ReMoB2 (Amm2) by HSE06 hybrid DFT -> DOS within ~0.2 eV of E_F 0.351 states/eV per atom, Fermi-surface average of v_F 7.468 10⁵ m/s, arithmetic mean of the Voigt and Reuss shear moduli 175.6 GPa, VRH-averaged elastic modulus E 452.9 GPa, ν (Hill average) 0.289, polycrystalline longitudinal elastic wave velocity v_l 6.855 km/s